Computed values

1. AgScSe2 (space group R3m, no. 160), element: Ag: r2SCAN+rVV10, harmonic root-mean-square displacement of Ag along one axis at 298 K by r2SCAN with dispersion forces 0.2 Å
2. AgS2Y (space group P-3m1, no. 164), element: Ag: r2SCAN+rVV10, harmonic root-mean-square displacement of Ag along one axis at 298 K by r2SCAN with dispersion forces 0.202 Å